{"formula": "monoclinic Cs3Ce2TbS6", "sg": "C2/m", "xc": "r2SCAN+rVV10 shifted to the HSE06 gap", "refractive index at 589 nm (perpendicular to the ab plane)": 2.02, "refractive index at 589 nm (along a)": 2.09, "refractive index at 589 nm (along b)": 2.09}